DFT results

| compound | space group | system | theory | remark | result |
|---|---|---|---|---|---|
| Hf2Ta3Nb3C8 | P1 | - | r2SCAN meta-GGA | - | density of electronic states g(E) within roughly 0.4 eV on either side of the Fermi level 0.295 states/eV per atom |
| AuTl2 | #140 | Pb-on-Tl substitution, Pb doping level: 6.25% | DFT (PBE) | - | density of electronic states g(E) within roughly 0.4 eV on either side of the Fermi level 0.447 states/eV per atom |
| YTh3P8 | #6 | Cl-on-P substitution (site 7 of 8), 1/16 substitution | DFT (PBEsol) | - | density of electronic states g(E) within roughly 0.4 eV on either side of the Fermi level 0.183 states/eV per atom |
| Sn2Pb2Si4C5Ge3 | Pm | - | DFT-LDA | - | density of electronic states g(E) within roughly 0.4 eV on either side of the Fermi level 0.183 states/eV per atom |
| TaNbAsP | #44 | Sn-on-As substitution, Sn doping level: 11.1% | r2SCAN meta-GGA | - | density of electronic states g(E) within roughly 0.4 eV on either side of the Fermi level 0.234 states/eV per atom |
| vanadium(II) oxide | #139 | Ti-on-vanadium substitution, 1/16 substitution | DFT (PBE) | doubtful | density of electronic states g(E) within roughly 0.4 eV on either side of the Fermi level 0.529 states/eV per atom; total magnetic moment per cell 1.189 μ_B |
| Cu4ZrPd3 | #229 | - | DFT (PBEsol) | - | density of electronic states g(E) within roughly 0.4 eV on either side of the Fermi level 0.439 states/eV per atom |
| LuNiZnIn | #216 | Ga-on-Zn substitution, 1/8 substitution | DFT (PBE) | - | density of electronic states g(E) within roughly 0.4 eV on either side of the Fermi level 0.405 states/eV per atom |
| Fe2Co3 | I4/mmm | - | rSCAN | - | density of electronic states g(E) within roughly 0.4 eV on either side of the Fermi level 0.458 states/eV per atom; near-EF spin polarization -40.37 %; largest single-site spin moment (m_max) 2.957 μ_B |
| NbMoB4 | #191 | - | rev-vdW-DF2 | - | density of electronic states g(E) within roughly 0.4 eV on either side of the Fermi level 0.385 states/eV per atom |
| TaNbC2 | #166 | - | optB88-vdW | - | density of electronic states g(E) within roughly 0.4 eV on either side of the Fermi level 0.342 states/eV per atom |
| Sn2GeSi | #25 | biaxially strained by +0.5% in the (001) plane (tetragonal {001}) | optB88-vdW | - | density of electronic states g(E) within roughly 0.4 eV on either side of the Fermi level 0.116 states/eV per atom |
| W2As3 | C2/m | neutral As-on-W antisite (6-fold site), 30-atom cell | DFT (PBEsol) | - | density of electronic states g(E) within roughly 0.4 eV on either side of the Fermi level 0.400 states/eV per atom |
| FeCo2O4 | Imma | Mn substituting for Co (4-fold site), 25% Mn | r2SCAN meta-GGA | - | density of electronic states g(E) within roughly 0.4 eV on either side of the Fermi level 0.242 states/eV per atom; near-EF spin polarization -4.76 %; total magnetic moment per cell 18 μ_B; largest single-site spin moment (m_max) 4.377 μ_B |
| Ti3CN2 | #164 | neutral Ti monovacancy (next to 6 N), 24 atoms/cell | DFT-LDA | - | density of electronic states g(E) within roughly 0.4 eV on either side of the Fermi level 0.255 states/eV per atom |
| Nb3MoCrN5 | #156 | - | DFT (PBEsol) | - | density of electronic states g(E) within roughly 0.4 eV on either side of the Fermi level 0.422 states/eV per atom |